## ZrTi2N3 (I4/mmm)
LDA results
formation energy: -2.13 eV per atom

## ZnHgCd2STe3 (Amm2)
LDA results
formation energy: -0.34 eV per atom

## Cd2BaRb2O4 (C2/m)
MS1 results
formation energy: -1.49 eV per atom

## AlNi2Pt (I-4m2)
RPA@r2SCAN results
remark: doubtful: it includes the strain energy of another functional's geometry
formation energy: -0.53 eV per atom

## Al6IrLa (P4/mmm)
PBEsol results
formation energy: -0.53 eV per atom

## Zn3Ir6MoCr2 (Cmmm)
r²SCAN results
formation energy: -0.22 eV per atom

## PtCuO3 (R-3)
PBEsol results
formation energy: -0.54 eV per atom

## SnY2S4 (C2/m)
LDA results
formation energy: -1.71 eV per atom

## In2Pd4YCa (P-6m2)
TM results
formation energy: -0.70 eV per atom

## W2SO5 (P4mm)
PBEsol results
formation energy: -1.81 eV per atom

## In2CuSnAu2 (P-4m2)
PBEsol+SOC results
remark: doubtful: it includes the strain energy of another functional's geometry
formation energy: -0.08 eV per atom

## SnPbSTe (C2/m)
HSE06 results
formation energy: -0.39 eV per atom